Computed values

Cd2B in P-3m1 by PBEsol -> DOS within ~0.2 eV of E_F 0.300 states/eV per atom, polarization-averaged intraband plasma energy 7.899 eV, ħω_p,ab 8.285 eV, unscreened plasma frequency along c 7.066 eV, direction-averaged ρλ 9.538 10⁻¹⁶ Ω m², resistivity–mean free path product in the basal plane 8.699 10⁻¹⁶ Ω m²
Ga₂PbTe₄ in C2/m by TM -> DOS within ~0.2 eV of E_F 0.189 states/eV per atom
ordered Mg₂RhSn₀.₅Ge₀.₅ in P6̄m2 by HSE12 -> DOS within ~0.2 eV of E_F 0.245 states/eV per atom
LiAgCu in Imm2 by HSE06 -> DOS within ~0.2 eV of E_F 0.238 states/eV per atom